1. amorphous Al₂O₃ with 7.2 OH groups/nm², C atom (bonded to 2 H and 2 C) of intact adsorbed Si(nPr)Cl3, adsorbed at a surface density of 0.90 × 10¹⁴ per cm²: PBEsol ΔSCF on r2SCAN+rVV10 geometries (remark: its lab check passed, but had no case like this; one small patch, and a learned potential made the glass; the surface is metastable, as it has a lower form; at best metastable, as a reacted form is lower; a bond of the surface opens) C 1s XPS binding energy referred to the vacuum level of the surface before adsorption and calibrated to a single measured peak 290.01 eV
2. dissociation of adsorbed Si₂H₆ into SiH₃SiH₂* and H* on Si-terminated NiSi₂(111): optB88-vdW//rev-vdW-DF2 (remark: the same calculation in rev-vdW-DF2 missed its lab check) E_TS − E_IS, with the adsorbed reactant as initial state 0.60 eV, energy of the activated complex relative to the reactant in the gas phase 0.16 eV
3. amorphous In-Ga-Zn oxide (In:Ga:Zn = 2:3:1), Zn atom (neighbours O at 1.96, 1.98, 2.11 and 2.15 Å; nearest metal Ga at 3.11 Å; 2.25 Å from the defect) at an O vacancy (charge +1; the missing O was bonded to 1 In, 1 Ga and 1 Zn; nearest metals In at 1.9 Å, Zn at 2.3 Å, Ga at 2.6 Å, In at 3.0 Å and In at 3.2 Å): LAK on r2SCAN geometries (remark: a learned potential made the glass; this form is never the stable one in HSE06) s-channel spin population in the atom's projector augmented-wave sphere 0.001 electrons, p-electron spin moment of the atom within its PAW sphere 0.001 electrons, net spin of d character in the atom's projector augmented-wave sphere 0.005 electrons
4. oxygen vacancy in TaN(001)/a-Al₂O₃/TaN(001) stack (+4.8 O/nm²), distance to the outermost electrode plane 9.5 Å, interface 1, in am-Al₂O₃, coordination 2 Al, sheet density 8.0×10¹³ cm⁻²: hybrid DFT (HSE06) (remark: one site in one model) charge state adopted at the electrode's Fermi energy 0.00 e, minimum Al–Al separation across the vacancy 2.69 Å
5. amorphous indium gallium zinc oxide with an atomic ratio of In:Ga:Zn = 5:1:3, Zn atom (neighbours O at 1.82, 1.84 and 1.99 Å; nearest metal Ga at 2.78 Å; 2.66 Å from the defect) at an O vacancy (charge +2; the missing O was bonded to 1 Ga and 2 Zn; nearest metals Zn at 2.4 Å, Ga at 2.5 Å, Zn at 2.7 Å, Zn at 3.0 Å and Zn at 3.4 Å): LAK ΔSCF on r2SCAN geometries (remark: not checked against measurements; a learned potential made the glass; includes a lasting rearrangement of the glass; without the cell's charged background, about 0.2 eV higher per unit of positive charge) Zn 2p BE shift vs. mean Zn BE of the defect-free film 0.78 eV
6. Hf(NMe2)4 adsorbed on 4H-SiC(0001), with one OH on each top Si atom, coverage 1.02 per nm², reacted: HfC8H25N4 (with H from the surface, on O): HSE06-D3//r2SCAN+rVV10 (remark: not checked against measurements; an idealized termination; other products may be lower) reaction energy for chemisorption from the gas, with reaction at the surface (negative = exothermic) -1.60 eV
7. N on O's site in amorphous InGaZnO4 of low density (4.75 g/cm³), at an O site originally bonded to Ga at 1.82 Å, In at 2.15 Å, In at 2.16 Å: hybrid DFT (HSE06) (remark: a learned potential made the glass; not checked against measurements, and a related check on crystals missed; a single hole may be bound too weakly; one site in one model) effective correlation energy U 1.05 eV
8. bare Si(100) slab with p(2×2) dimer buckling, O atom (in C5MoO5; bonded to C; O-C 1.15 Å; one of 3 alike) of reacted Mo(CO)6 (split into C5MoO5 (on Si) and CO (on Si)), adsorbed at a surface density of 0.85 × 10¹⁴ per cm²: r2SCAN ΔSCF on r2SCAN+rVV10 geometries (remark: not checked against measurements; other products may be lower) core-level O 1s binding-energy shift (relative to O bonded to C in gaseous hexacarbonylmolybdenum) -1.46 eV, initial-state part of the O 1s shift (relative to O bonded to C in gaseous hexacarbonylmolybdenum) 0.14 eV, final-state (screening) part of the O 1s shift (relative to O bonded to C in gaseous hexacarbonylmolybdenum) -1.60 eV
9. a-Al₂SiO₅, one Ar atom, closest guest–host pair Ar···O at 2.46 Å, in one cell's bottleneck, bounded by a ring of 5 Al plus 5 O and centred 1.04 Å from the nearest atom of the glass without the guest: r2SCAN+rVV10 (remark: not checked against measurements; a learned potential made the glass; bonds of the glass change) energy barrier for permeation from the gas phase to the highest saddle point on the most favourable path through the glass 4.07 eV, diffusion barrier (highest point on the lowest-barrier path through the glass, relative to the lowest-energy site) 3.33 eV, zero-point contribution to the permeation barrier 0.03 eV
10. zinc-blende InP (F-43m), Ga on P's site, net spin 1 μB at charge -1 and 0 μB at charge -2: HSE06 + one-dimensional multiphonon theory (remark: other routes probably dominate; such values missed their lab check badly, and real capture can be far faster) electron capture cross-section σ_n at room temperature via direct multiphonon emission, defect charge q = -1 before capture 1.2e-17 cm², electron capture cross-section σ_n at 150 K via direct multiphonon emission, defect charge q = -1 before capture 1.1e-17 cm², electron capture cross-section σ_n at 450 K via direct multiphonon emission, defect charge q = -1 before capture 1.1e-17 cm², direct multiphonon electron capture coefficient at room temperature for the defect in charge state -1 4.9e-10 cm³/s, local Arrhenius activation energy of the electron-capture cross-section σ_n at about 300 K, trap charge -1 before capture 0.00 eV
11. substitutional Ta at the W site in a freestanding 2H-WSe₂ monolayer under a tensile biaxial strain of 2%: r2SCAN+rVV10 (remark: not checked against measurements) E_f(q=0), references bcc Ta and bcc W -0.88 eV
12. gas-phase dissociative electron attachment e⁻ + TeMe(SMe) → Te(SMe)⁻ + CH3: r2SCAN-D4//ωB97X-D3(BJ) (remark: not checked against measurements) thermochemical threshold at 0 K 0.08 eV
13. the reaction H2O* → OH* + H* on Ru(0001) precovered with 1.3 PhEt per nm², 1.59 nm² cell, PhEt: ethylbenzene: rev-vdW-DF2 (remark: this method missed its lab check on clean surfaces' barriers; any barrier to entering the layer is left out) energy of the activated complex relative to the reactant in the gas phase 0.04 eV
14. amorphous indium gallium zinc oxide with an atomic ratio of In:Ga:Zn = 1:4:1, Ga atom (bonded to 4 O; 3.92 Å from the defect) at an O vacancy holding one H (charge -1; as H on metal; the missing O was bonded to 1 In and 2 Ga; nearest metals Ga at 1.4 Å, In at 1.9 Å, Ga at 2.1 Å, In at 3.4 Å and Ga at 3.5 Å): HSE06 on r2SCAN geometries (remark: such values missed their lab check; a learned potential made the glass; metals trap two of the electrons, and in HSE06 such forms are almost never as stable as charge +1) gallium-71 quadrupolar coupling C_Q 14.4 MHz
15. amorphous In-Ga-Zn oxide (In:Ga:Zn = 2:2:1), O atom (bonded to 2 In, 1 Ga and 1 Zn; to 1 In, 1 Ga and 1 Zn without the defect; 2.41 Å from the defect) at interstitial H (charge -1; as a hydroxyl; nearest metals Zn at 2.2 Å, In at 2.5 Å, In at 2.6 Å, Ga at 2.7 Å and Zn at 2.7 Å): HSE06 on r2SCAN geometries (remark: such values missed their lab check; a learned potential made the glass; metals trap two of the electrons, and in HSE06 such forms are almost never as stable as charge +1; includes a lasting rearrangement of the glass) ¹⁷O quadrupole coupling constant (C_Q) 3.02 MHz
16. gaseous ClO2, name: chlorine dioxide: ωB97M-V//ωB97X-D3(BJ) oxygen 2p content of the orbital vacated by vertical electron removal 61 %, chlorine 3p content of the orbital vacated by vertical electron removal 38 %, root-mean-square orbital radius r_rms of the electron removed by vertical ionization 1.4 Å
17. pristine copper (111) substrate, surface Cu atom (bonded to 9 Cu, and to O of the adsorbate; 0.1 Å above the adsorbate-free surface's top heavy atom) beside intact adsorbed BuOH, adsorbed at a surface density of 1.14 × 10¹⁴ per cm²: PBEsol ΔSCF on r2SCAN+rVV10 geometries (remark: its lab check passed, but had no case like this) Cu 2p3/2 XPS peak position on a Fermi-referenced binding-energy scale calibrated with one measured line 932.44 eV, Cu 2p3/2 chemical shift referenced to the substrate's own Cu 2p3/2 line -0.37 eV
18. a-InZnO (In:Zn = 2:1), Zn atom (bonded to 4 O at 1.91 to 2.09 Å), pristine, quenched model 2: r2SCAN with semicore states (remark: such values missed their lab check; a learned potential made the glass) C_Q (e²qQ/h) of ⁶⁷Zn 24.7 MHz
19. CHCHCHCHCH adsorbed on Ni-terminated δ-Ni₂Si(100) (axes b < a < c): rev-vdW-DF2 shortest C–Ni bond length between adsorbate and surface 1.92 Å, d_max(C-C) within the adsorbate 1.48 Å
20. Rh + W system (two neutral atoms in free space), in the lowest electronic state located: scalar-relativistic r2SCAN ΔE from the lowest to the next-lowest electronic configuration found at R = 0.9 Å 0.11 eV, ΔE from the lowest to the next-lowest electronic configuration found at R = 1 Å 0.34 eV, ΔE from the lowest to the next-lowest electronic configuration found at R = 1.1 Å 0.05 eV, ΔE from the lowest to the next-lowest electronic configuration found at R = 1.2 Å 0.29 eV, ΔE from the lowest to the next-lowest electronic configuration found at R = 1.3 Å 0.59 eV, ΔE from the lowest to the next-lowest electronic configuration found at R = 1.4 Å 0.83 eV
21. CH₃CH₂CH₂C adsorbed at the Ru/Si-terminated (110) face of CsCl-type RuSi: RPBE//rev-vdW-DF2 (remark: the same calculation in rev-vdW-DF2 missed its lab check) energy of formation from CH₄(g) and H₂(g) 4.30 eV
22. Ca-doped rocksalt Al₀.₇₅Sc₀.₂₅N with 18.8% cation substitution and charge-compensating vacancies on 6.25% of the nitrogen sites, no applied stress, one SQS realization with cell contents Al₂₇Sc₁₂Ca₉N₄₅: HSE06 on r2SCAN+rVV10 geometries (remark: the same calculation in r2SCAN+rVV10 missed its lab check) energy above the wurtzite phase 50.1 meV per formula unit
23. interstitial Ru in amorphous Ni₅₀Zr₅₀, initially placed in the largest voids and relaxed, averaged over sites: PBEsol on r2SCAN geometries (remark: not checked against measurements; a learned potential made the glass) dissolution energy relative to bulk Ru -0.27 eV
24. BN (F-43m), interstitial Si: DD-RSH-CAM (remark: a lower state may be missing; the guest may have taken a host atom's site; this method missed its lab check) E(4+/2+) - E_VBM 1.37 eV, E_CBM - E(4+/2+) 5.17 eV, E(2+/0) - E_VBM 3.34 eV, E_CBM - E(2+/0) 3.20 eV